Calculated properties

1. CsAuF6 [R-3m], -0.5% isotropic strain within the (0001) plane: PBEsol ΔE vs. the undeformed cell 0.087 meV atom⁻¹, average in-plane normal stress (+ tensile, − compressive) -0.147 GPa
2. MgGeN2 [R-3m], +3% biaxial strain parallel to (10-10), zero out-of-plane strain: r2SCAN ΔE vs. the undeformed cell 24.96 meV atom⁻¹, average in-plane normal stress (+ tensile, − compressive) 13.62 GPa
3. Lu2BiAsO8 [C2], -1.2% isotropic strain within the (001) plane: PBEsol ΔE vs. the undeformed cell 2.703 meV atom⁻¹, average in-plane normal stress (+ tensile, − compressive) -3.082 GPa
4. Y5InN6 [P2/m], +0.8% isotropic strain within the (010) plane: r2SCAN ΔE vs. the undeformed cell 2.067 meV atom⁻¹, average in-plane normal stress (+ tensile, − compressive) 2.847 GPa
5. Ba2WO5 [Pnma], under uniaxial strain of +2.4% in the [100] direction: PBEsol ΔE vs. the undeformed cell 2.469 meV atom⁻¹, σ (uniaxial, tension positive) 2.041 GPa
6. K2NiF4-type Sr2VO4, +0.8% isotropic strain within the (100) plane: MACE-MPA-0 (machine-learned potential) ΔE vs. the undeformed cell 0.973 meV atom⁻¹, average in-plane normal stress (+ tensile, − compressive) 1.401 GPa
7. InGa3P2Sb2 [P-4m2], -1% biaxial strain in the (001) plane: LDA ΔE vs. the undeformed cell 1.632 meV atom⁻¹, average in-plane normal stress (+ tensile, − compressive) -1.050 GPa
8. Mg3ZnO4 [Pmmm], +1.2% isotropic strain within the (001) plane: PET-OMAD-S (machine-learned potential) ΔE vs. the undeformed cell 3.119 meV atom⁻¹, average in-plane normal stress (+ tensile, − compressive) 4.270 GPa